DFT results

Within OFR2, the (10-11) face of Ru2Rh (P-3m1) (thickness t = 9.2 Å) (remark: doubtful: it includes the strain energy of another functional's geometry) is found to have a surface energy of 3.05 J/m².
Al_Zn in YRh2Zn3 (P6/mmm) (1/18 substitution) was studied in HSE, where its density of states within about 0.4 eV of the Fermi level equals 0.405 states/eV per atom.
Within rMS-RPBEl, Sc2AsTe (C2/m) is found to have a density of states within about 0.4 eV of the Fermi level of 0.441 states/eV per atom.
Within GGA-PBEsol, Ga substituting for Zn (3-fold site) in Sr2PdZn5 (P21/m) (1 in 20) is found to have a substitution energy of -0.40 eV.
Within HSE12, HfW3Pd4Si4 (Pm) is found to have a volume of 14.6 Å³ per atom.
The (100) surface of In4GaP4As (Imm2) (6.2 Å film) was studied in TM, where its ionization potential equals 5.06 eV.
The (11-20) face of Sc2C (P-3m1) (thickness t = 9.9 Å) was studied in GGA-PBEsol, where its surface energy equals 1.71 J/m².
Within DFT-LDA, a freestanding sheet of AlOCl (Pca2_1) (1 layer thick) (remark: doubtful) is found to have a hole mass (harmonic mean over directions) of 1.436 m_e.